DFT results

Cu (space group No. 225), ordered alloy formed by replacing 1 out of every 16 Cu atoms with Al, Cu15Al (neutral, Im-3m), loaded in tension along [110] with the transverse and shear stresses relaxed | r2SCAN | separation of the neighboring copper atoms pulled apart most under tensile loading to 7.5% strain 2.744 angstrom | separation of the neighboring copper atoms pulled apart most under tensile loading to 8.1% strain 2.762 angstrom | separation of the neighboring copper atoms pulled apart most under tensile loading to 8.8% strain 2.780 angstrom | separation of the neighboring copper atoms pulled apart most under tensile loading to 10% strain 2.818 angstrom